* dipotassium oxalate (201) surface (#55): r2SCAN+rVV10 surface formation energy 0.4 J m⁻²
* CsCuZrSe3 (Cmcm): r2SCAN ε∞ (r2SCAN) 8.32
* RhCu3H (P63mc): r2SCAN mean atomic volume 10 Å³/atom
* Mg8NiRh12CuAs12 (#221): r2SCAN calculated band gap 0.0 eV
* CuGa3P2S2 (#115): r2SCAN calculated band gap 1.1 eV
* Sc2CuS (#63): r2SCAN+rVV10 formation energy from the elements -1.2 eV per atom
* MgSiO3 (P-1): HSE06 calculated band gap 6.3 eV [experiment: MgSiO3 (enstatite, Pbca): band gap 8.8 eV (300 K, normal-incidence specular reflectance)]
* Zr2Al5Ge (#65): PBEsol elastic shear modulus 91 GPa, Young's modulus (Y) 214 GPa
* Hf3Ti3C2N3 (P1), (221) surface: r2SCAN surface formation energy 1.9 J m⁻²
* ScTa40Sb8Se8 (#123): r2SCAN bulk modulus B 77 GPa
* AgBiP2S6 (210) surface (#4): r2SCAN+rVV10 surface formation energy 0.3 J m⁻²
* SrLa2O4 (#156): r2SCAN+rVV10 total magnetic moment per atom 0.0 μB/atom
* Er4WN4 (P4/nmm), (111) surface: r2SCAN surface formation energy 1.6 J m⁻²
* Ba2Sc4Os2SnGe (#51): r2SCAN elastic shear modulus 32 GPa, Young's modulus (Y) 79 GPa
* La3Ga2Se7 (P21), (101) surface, slab: large: the study of adsorption in HSE06 (starting from r2SCAN+rVV10's structures) E_ads of CO (HSE06) -0.38 eV
* Ti14W4B4C17 (R-3m): r2SCAN, harmonic lowest Γ-point optical phonon frequency (r2SCAN, negative if imaginary) 11 cm-1, r2SCAN maximum zone-center phonon frequency without the nonanalytic correction 845 cm-1, r2SCAN minimum phonon frequency ω_min over cell-doubling modes (< 0 if imaginary) -11 cm-1, highest phonon frequency calculated with r2SCAN 860 cm-1
* Fe7Pd3 (#12): r2SCAN calculated density 9.08 g cm⁻³, atomization energy per atom 4.54 eV per atom, density of states at the Fermi level 0.671 per eV per atom
* ZrIrSb (#216): r2SCAN+rVV10 total magnetic moment per atom 0.0 μB/atom
* Hf4TiN5 (#166), neutral vacancy on the N sublattice, N-rich: r2SCAN E_f 3.2 eV
* Ba2SrFe2O6 (#139): r2SCAN+U formation energy from the elements -2.5 eV per atom
* LiSr8Cu3(AsO4)7(ClO4) (P1): r2SCAN+U maximum atomic magnetic moment μ_max 0.70 Bohr magnetons, μ0M 0.00 T, ferromagnetic stabilization energy relative to the lowest competing magnetic order -9.2 meV per magnetic atom
* CuZnSc2AlO6 (#10): r2SCAN mean atomic volume 12 Å³/atom
* Ni3GeSi5 (0001) surface (#164): RPA, on RPBE's structures CO adsorption energy (RPA) 0.18 eV
* CsPt2CuSi (#107): r2SCAN mean atomic volume 24 Å³/atom